Computed values

rev-vdW-DF2 run on low-cristobalite SiO2(101) (single-silanol coverage: 4.9 nm⁻²), band of the rock of CH3 bonded to C (mixed with the wag of CH2 bonded to C and Mo; the lower in wavenumber of 2 such; one mode per cell) at the reacting site after the step O-MoCl4* + BEt3 → O-MoEtCl3* + BEt2Cl (earlier: MoCl5 binds at O-H and loses Cl as HCl), 1.6 nm² cell (remark: such values missed their lab check in r2SCAN+rVV10; the product may have lower forms) finished: harmonic wavenumber = 874 1/cm